Q: What does DFT-r2SCAN give for the (100) surface of TlPaO3 (space group Pm-3m) (remark: may be polar)?
A: The surface energy is 1.34 J/m^2.

Task: estimate the DFT-r2SCAN result for the Ba2Ca(BO3)2 (001) surface (space group #12).
Answer: surface energy 0.42 J/m^2

Task: estimate the r2SCAN+U result for the (100) surface of KNiPO4 (space group Pna21) (remark: may be polar).
Answer: surface energy 1.15 J/m^2

Task: estimate the r2SCAN+rVV10 result for the Sc2GaP (010) surface (space group #63).
Answer: surface energy 1.16 J/m^2

Q: What does DFT-r2SCAN give for the Sr2Au6Ge3 (11-21) surface (space group #189)?
A: The surface energy is 0.76 J/m^2.

Task: estimate the DFT-r2SCAN result for the MgAgAs-type ScAuSn (331) surface (remark: may be polar).
Answer: surface energy 1.45 J/m^2

Q: What does r2SCAN+rVV10 give for the ZnSc2S4 thiospinel (111) surface?
A: The surface energy is 0.97 J/m^2.

Task: estimate the r2SCAN+rVV10 result for the (10-11) surface of NaBiGeTe3 (space group P3m1).
Answer: surface energy 0.40 J/m^2

Task: estimate the DFT-r2SCAN result for the ScInS3 (001) surface (space group #141).
Answer: surface energy 0.41 J/m^2

Q: What does DFT-r2SCAN give for the Sc4C5 (110) surface (space group #55)?
A: The surface energy is 1.43 J/m^2.

Task: estimate the DFT-r2SCAN result for the TiVFe6 (111) surface (space group #123).
Answer: surface energy 2.59 J/m^2

Q: What does DFT-r2SCAN give for the rosiaite-type lead metaantimonate (0001) surface?
A: The surface energy is 0.42 J/m^2.

Q: What does DFT-r2SCAN give for the rocksalt beryllia (331) surface (remark: may be polar)?
A: The surface energy is 1.93 J/m^2.

Q: What does r2SCAN+rVV10 give for the Sc2Bi (001) surface (space group #129)?
A: The surface energy is 0.85 J/m^2.

Q: What does DFT-r2SCAN give for the ZrMn4Si2 (201) surface (space group #136)?
A: The surface energy is 1.96 J/m^2.

Task: estimate the r2SCAN+rVV10 result for the Pt7Cu5 (10-1) surface (space group #12).
Answer: surface energy 2.06 J/m^2

Task: estimate the r2SCAN+rVV10 result for the YPt4Ag (100) surface (space group #216).
Answer: surface energy 1.95 J/m^2

Q: What does DFT-r2SCAN give for the Li4FeSbTe2O12 (11-2) surface (space group #1)?
A: The surface energy is 1.31 J/m^2.

Q: What does r2SCAN+rVV10 give for the germanium diselenide (11-21) surface (space group #164)?
A: The surface energy is 0.26 J/m^2.

Task: estimate the r2SCAN+rVV10 result for the (011) facet of (C4H4N2)(C2I2) (space group #2).
Answer: surface energy 0.14 J/m^2

Task: estimate the DFT-PBEsol result for the In4SbS8 (001) surface (space group #8).
Answer: surface energy 0.10 J/m^2

Q: What does DFT-r2SCAN give for the TmCuTe2 (0001) surface (space group #156) (remark: may be polar)?
A: The surface energy is 0.25 J/m^2.

Q: What does DFT-r2SCAN give for the SrMgSi (102) surface (space group #62)?
A: The surface energy is 0.83 J/m^2.

Task: estimate the DFT-r2SCAN result for the HgIn4Te3 (20-1) surface (space group #12).
Answer: surface energy 0.19 J/m^2

Task: estimate the r2SCAN+rVV10 result for the SrGaGeH (01-12) surface (space group #156) (remark: may be polar).
Answer: surface energy 1.05 J/m^2

Task: estimate the DFT-r2SCAN result for the Fe3AlSi2 (111) surface (space group #123) (spin polarization neglected).
Answer: surface energy 2.80 J/m^2

Q: What does DFT-r2SCAN give for the Li2BaSi (011) surface (space group #59)?
A: The surface energy is 0.50 J/m^2.

Q: What does DFT-r2SCAN give for the MgNb2N3 (11-20) surface (space group #193)?
A: The surface energy is 2.32 J/m^2.

Task: estimate the DFT-r2SCAN result for the AlB2-type zirconium diboride (11-22) surface.
Answer: surface energy 3.07 J/m^2

Q: What does r2SCAN+rVV10 give for the potassium manganese chloride (011) surface (space group #62)?
A: The surface energy is 0.35 J/m^2.

Q: What does DFT-r2SCAN give for the MgZnGa2 (221) surface (space group #123)?
A: The surface energy is 0.65 J/m^2.

Task: estimate the r2SCAN+rVV10 result for the (021) surface of LaI2Br (space group Cmcm).
Answer: surface energy 0.20 J/m^2